When the reaction Ru(EtCp)* + H2 → RuH(EtCp)* + H* (with that H on an atom that held the fragment) on amorphous Al$_2$O$_3$ (7.2 OH per nm²) with Ru(EtCp)2 chemisorbed at a surface O-H site as O-Ru(EtCp)* after loss of one ethylcyclopentadiene molecule (1.11 nm² supercell, gas pressure 10 Pa) is calculated with transition-state theory on HSE06-D3(BJ)//r²SCAN+rVV10 (remark: not checked against measurements; one patch of a glass that a learned potential made; the slab has a lower form), the base-10 logarithm of the reverse rate coefficient in s⁻¹ at 250 °C is 7.5. When cubic iridium (Ir) (No. 225) ((111)[11$\bar{2}$] shear at a constant hydrostatic pressure of 4 GPa, other stress components relaxed, stress and strain relative to the hydrostatic state) is calculated with r²SCAN (remark: past the first instability in r2SCAN), the shear stress based on instantaneous area at a shear strain γ of 12.2% is 20.1 GPa, the shear stress based on instantaneous area at a shear strain γ of 14% is 20.8 GPa, the shear stress based on instantaneous area at a shear strain γ of 15.1% is 20.8 GPa and the shear stress based on instantaneous area at a shear strain γ of 17.5% is 20.3 GPa. We ran r²SCAN-D4/SMD//B3LYP-D4 with no outer waters on the aqueous equilibrium [CrOF4(OH)]⁻ + HF ⇌ [CrOF5]⁻ + H2O (remark: not checked against measurements, and ωB97M-V/SMD's mean absolute error on binding constants is 8.1 log units) and found that its log10 equilibrium constant (25 °C) is -0.8. We ran PBE0-D3(BJ)//ωB97X-D3(BJ) on gaseous ZrCl(OH)3 (name: chlorotrihydroxozirconium) (remark: not checked against measurements; the ion is at best metastable; a dipole-bound anion wouldn't show in this basis) and found that its adiabatic electron affinity is -0.01 eV. When CaZn2Si2 (I4/mmm) (r2SCAN structure) is calculated with r²SCAN + Boltzmann transport with a constant mean free path (remark: this method missed its lab check; the bands' parts of the mean Hall coefficient nearly cancel, so unequal scattering could change even its sign), the Hall carrier density at 295 K from the absolute value of the average Hall coefficient is 2.57 ×10²² cm⁻³ and the Hall mobility μ$_H$ at 295 K per nanometer of mean free path is 0.925 cm2/V·s. We ran r²SCAN+rVV10//rev-vdW-DF2 on SiCH2CHCH2 adsorbed at the (011) face of PtSi with Si termination (axis convention b < a < c) (remark: the same calculation in rev-vdW-DF2 missed its lab check) and found that its E$_{form}$ (ref. CH$_4$(g), SiH$_4$(g), H$_2$(g)) is 1.72 eV. When a 4 ML MoSe$_2$ film with layer sequence (AbA)(BcB)(CaC)(AcA) (stacking listed bottom to top, anions in uppercase) is calculated with r²SCAN+rVV10, the interlayer spacing between layers 1 and 2 from the bottom (nearest atomic planes) is 3.251 Å, the interlayer spacing between layers 2 and 3 from the bottom (nearest atomic planes) is 3.245 Å and the interlayer spacing between layers 3 and 4 from the bottom (nearest atomic planes) is 3.254 Å. When gaseous AlMe2(iBu) (name: isobutyldimethylaluminium) is calculated with binary-encounter-Bethe (BEB) theory on Hartree-Fock orbitals with an ωB97M-V threshold (remark: not checked against measurements), the k$_{ion}$ (Maxwellian electrons, k$_{BT}$ = 2 eV) is 4.3e-16 m³/s, the k$_{ion}$ (Maxwellian electrons, k$_{BT}$ = 3 eV) is 3.6e-15 m³/s, the k$_{ion}$ (Maxwellian electrons, k$_{BT}$ = 5 eV) is 2.5e-14 m³/s and the k$_{ion}$ (Maxwellian electrons, k$_{BT}$ = 10 eV) is 1.4e-13 m³/s. When H_i near the SiO$_2$/4H-SiC interface on the polar c-plane faces (4.6 Å into the 4H-SiC from interface 1, the Si face, (0001), of 4H-SiC against SiO2, bonded to 1 C + 1 Si at charge +1, bonded to 3 Si at charge -1, Fermi level at the VBM of 4H-SiC, against H2 molecules) is calculated with HSE (remark: one site in one model; its depth differs with its charge; not checked against measurements), the defect formation energy in charge state -1 is 4.06 eV. When a 180° ferroelectric domain wall lying in the (31$\bar{4}$0) plane of wurtzite SiC (array of kinks spaced 3.5 cells apart on an IDB*, wall moves as the kinks move, +2% equibiaxial strain in the (0001) plane) is calculated with HSE06 on r²SCAN+rVV10 geometries (remark: not checked against measurements; small changes of the gap are unreliable), the calculated bandgap energy (of a single domain, on the supercell's k-mesh) is 3.38 eV, the calculated bandgap energy (with the walls, on the supercell's k-mesh) is 3.30 eV, the valence-band offset relative to a single domain is 0.11 eV and the conduction band offset relative to a single domain is 0.02 eV. We ran r²SCAN-D4//ωB97X-D3(BJ) on the reaction Rh(SiH$_3$)(g) + e⁻ → Rh(g) + SiH$_3$⁺(g) + 2e⁻ (remark: not checked against measurements; a ground state's spin is unsure; an atom's spin-orbit lowering may be too small) and found that its thermodynamic energy threshold E$_{thr}$ at 0 K is 11.20 eV. We ran r²SCAN on an O atom (bonded to 3 In; 3.07 Å from the defect) at an O vacancy holding two H (charge 0; as two H on metals; the missing O was bonded to 4 In; nearest metals In at 1.9 Å, In at 2.4 Å, In at 2.6 Å, In at 3.5 Å and In at 3.6 Å) in amorphous 2:1:1 indium-gallium-zinc oxide (remark: not checked against measurements; a learned potential made the glass; includes a lasting rearrangement of the glass; with the core hole its sign may differ) and found that its O 1s BE shift (initial state only) vs. mean O BE of the defect-free film is -0.38 eV and its O 1s binding energy shift in the initial-state approximation, relative to the same atom without the defect is -0.01 eV.